{"formula": "ZnBe2S3", "sg": "Fdd2", "case": "promethium-for-zinc substitution", "xc": "r2SCAN with HSE06 band edges", "remark": "further charges may be stable; 4f levels left out", "donor level (+/0) above Ev [eV]": 3.21, "donor level (+/0) below Ec [eV]": 0.90}
{"formula": "Ca3SbBO3", "sg": "P6_3/mmc", "case": "interstitial hydrogen atom", "xc": "r2SCAN with HSE06 band edges", "donor level (+/0) above Ev [eV]": 1.07, "donor level (+/0) below Ec [eV]": 1.82, "acceptor level (0/-) above Ev [eV]": 1.23, "acceptor level (0/-) below Ec [eV]": 1.66}
{"formula": "MgP2O6 (magnesium metaphosphate)", "sg": "C2/c", "case": "interstitial oxygen", "xc": "HSE06", "donor level (+/0) above Ev [eV]": 1.40, "donor level (+/0) below Ec [eV]": 6.34, "transition level (0/2-) above Ev [eV]": 3.21, "transition level (0/2-) below Ec [eV]": 4.53}
{"formula": "Sc6TeO12", "sg": "R-3", "case": "interstitial tellurium", "xc": "r2SCAN with HSE06 band edges", "remark": "further charges may be stable", "transition level (6+/4+) above Ev [eV]": 2.02, "transition level (6+/4+) below Ec [eV]": 3.39, "transition level (4+/2+) above Ev [eV]": 2.48, "transition level (4+/2+) below Ec [eV]": 2.92}
{"formula": "2H-tungsten(IV) selenide", "sg": "P6_3/mmc", "case": "selenium on the tungsten site", "xc": "r2SCAN+rVV10 with HSE06 band edges", "acceptor level (0/-) above Ev [eV]": 0.84, "acceptor level (0/-) below Ec [eV]": 0.66, "double acceptor level (-/2-) above Ev [eV]": 1.46, "double acceptor level (-/2-) below Ec [eV]": 0.04}
{"formula": "beta-Ga2O3", "sg": "C2/m", "case": "C on O's site next to Ge on Ga's site", "xc": "HSE06", "donor level (+/0) above Ev [eV]": 3.07, "donor level (+/0) below Ec [eV]": 1.12, "acceptor level (0/-) above Ev [eV]": 3.41, "acceptor level (0/-) below Ec [eV]": 0.78}
{"formula": "La2NBr2F", "sg": "Ibam", "case": "zirconium-for-lanthanum substitution", "xc": "r2SCAN with HSE06 band edges", "remark": "further charges may be stable", "donor level (+/0) above Ev [eV]": 3.01, "donor level (+/0) below Ec [eV]": 0.76}
{"formula": "o'-P2O5", "sg": "Pnma", "case": "F on O's site, site 4c at 0.14 0.25 0.66", "xc": "r2SCAN+rVV10 with HSE06 band edges", "transition level (+/-) above Ev [eV]": 4.51, "transition level (+/-) below Ec [eV]": 2.92}
{"formula": "YAP (yttrium monoaluminate)", "case": "oxygen-site vacancy, direct coordinates 0.48 0.25 0.58, Wyckoff symbol 4c", "xc": "HSE06", "remark": "further charges may be stable", "double donor level (2+/+) above Ev [eV]": 3.49, "double donor level (2+/+) below Ec [eV]": 3.94, "donor level (+/0) above Ev [eV]": 4.13, "donor level (+/0) below Ec [eV]": 3.30, "acceptor level (0/-) above Ev [eV]": 6.62, "acceptor level (0/-) below Ec [eV]": 0.81}
{"formula": "Pb5Zr4TiO15 (PZT 80/20)", "sg": "Cm", "case": "titanium-site vacancy", "xc": "r2SCAN with HSE06 band edges", "remark": "further charges may be stable", "donor level (+/0) above Ev [eV]": 0.62, "donor level (+/0) below Ec [eV]": 3.38, "transition level (0/4-) above Ev [eV]": 1.00, "transition level (0/4-) below Ec [eV]": 2.99}
{"formula": "BaCu2SnS4 (barium copper tin sulfide)", "sg": "P3_121", "case": "copper on the barium site", "xc": "r2SCAN with HSE06 band edges", "acceptor level (0/-) above Ev [eV]": 0.07, "acceptor level (0/-) below Ec [eV]": 1.53}
{"formula": "AgMg2InS4", "sg": "I-42m", "case": "nitrogen-for-sulfur substitution", "xc": "HSE06", "acceptor level (0/-) above Ev [eV]": 0.96, "acceptor level (0/-) below Ec [eV]": 1.86}
{"formula": "AuOF", "sg": "R-3", "case": "sulfur-for-oxygen substitution", "xc": "r2SCAN with HSE06 band edges", "donor level (+/0) above Ev [eV]": 0.26, "donor level (+/0) below Ec [eV]": 2.97}
{"formula": "Ga5P3Se3", "sg": "Pmm2", "case": "fluorine-for-selenium substitution, Wyckoff position 1b at (0, 0.5, 0.26)", "xc": "HSE06", "transition level (+/-) above Ev [eV]": 1.12, "transition level (+/-) below Ec [eV]": 0.47}
{"formula": "Ba2CaTeO6", "sg": "Fm-3m", "case": "N on O's site", "xc": "r2SCAN with HSE06 band edges", "donor level (+/0) above Ev [eV]": 1.33, "donor level (+/0) below Ec [eV]": 3.89, "acceptor level (0/-) above Ev [eV]": 2.35, "acceptor level (0/-) below Ec [eV]": 2.87}
{"formula": "La3CuGeS7", "sg": "P6_3", "case": "magnesium-for-copper substitution", "xc": "r2SCAN with HSE06 band edges", "transition level (+/-) above Ev [eV]": 2.42, "transition level (+/-) below Ec [eV]": 0.28}